Computed values

Compound; Space group; System; Method; Remark; Result
GaAlPSb; P3m1, no. 156; neutral gallium-on-phosphorus antisite (Ga_P) (site 1 of 3), 48-site supercell; LDA; doubtful: the moment doesn't fit the electron count, so bands are partly filled on this k-mesh; "net spin moment of the cell 1.095 μB; largest spin moment on one atom 0.235 μB"
RbCrC2O6; R-3, no. 148; neutral interstitial carbon (C_i), 40-site supercell; LDA+U; -; "net spin moment of the cell 12 μB; largest spin moment on one atom 2.926 μB"
ordered Sr0.25Ca0.75O; Pm-3m, no. 221; substitutional bismuth impurity at the strontium site (Bi_Sr), 1-in-4 replacement; SCAN; doubtful: the moment doesn't fit the electron count, so bands are partly filled on this k-mesh; "net spin moment of the cell 0.704 μB; largest spin moment on one atom 0.023 μB"
Tl2ReCl6; Fm-3m, no. 225; substitutional bromine impurity at the chlorine site (Br_Cl), 1-in-24 replacement; TASK; not the ground state; "net spin moment of the cell 11.99 μB; largest spin moment on one atom 2.730 μB"
Mg3N2; Ia-3; Na substituting for Mg, 1 in 24; PBEsol; -; "net spin moment of the cell 1 μB; largest spin moment on one atom 0.190 μB"
K2WO3S; P-1, no. 2; substitutional antimony impurity at the sulfur site (Sb_S), 1-in-4 replacement; WC; -; "net spin moment of the cell 1 μB; largest spin moment on one atom 0.618 μB"
FrRb3Se2; P-4m2, no. 115; neutral francium vacancy (V_Fr), 24-site supercell; PBEsol; -; "net spin moment of the cell 0.941 μB; largest spin moment on one atom 0.111 μB"
strontium orthogermanate; P21/c, no. 14; substitutional boron impurity at the germanium site (B_Ge), 1-in-4 replacement; LDA; -; "net spin moment of the cell 1 μB; largest spin moment on one atom 0.574 μB"
CaTiF5; C2/c, no. 15; substitutional sulfur impurity at the fluorine site (S_F) (site 1 of 3), 1-in-20 replacement; r2SCAN+rVV10; -; "net spin moment of the cell 3 μB; largest spin moment on one atom 0.747 μB"
Tl2PdHgCl6; C2/m, no. 12; substitutional lead impurity at the thallium site (Pb_Tl), 1-in-6 replacement; r²SCAN; -; "net spin moment of the cell 0.998 μB; largest spin moment on one atom 0.319 μB"
antifluorite dimagnesium carbide; -; substitutional selenium impurity at the carbon site (Se_C), 1-in-16 replacement; PBEsol; doubtful: the moment doesn't fit the electron count, so bands are partly filled on this k-mesh; "net spin moment of the cell 0.815 μB; largest spin moment on one atom 0.005 μB"
Ba3Hf2O7; I4/mmm, no. 139; substitutional vanadium impurity at the hafnium site, 1-in-4 replacement; PBEsol+SOC; doubtful; net spin moment of the cell 0.999 μB
BiFeAl2O6; R3; neutral O vacancy (3-fold site), 40-atom cell; TASK; "not the ground state; doubtful: a label or description may not fit the structure that was computed"; "net spin moment of the cell 18 μB; largest spin moment on one atom 4.103 μB"
GeSb2Te4; R3m; V substituting for Sb (site 2 of 2), 1 in 8; rVV10; doubtful: the moment doesn't fit the electron count, so bands are partly filled on this k-mesh; "net spin moment of the cell 2.151 μB; largest spin moment on one atom 2.247 μB"
NaScIn2Cl6; R3, no. 146; substitutional magnesium impurity at the indium site (Mg_In) (site 2 of 2), 1-in-8 replacement; r²SCAN; -; "net spin moment of the cell 1 μB; largest spin moment on one atom 0.221 μB"
SnTeS4; -; Ta substituting for Sn in a sheet, 1 in 12; PBEsol; -; "net spin moment of the cell 1 μB; largest spin moment on one atom 0.220 μB"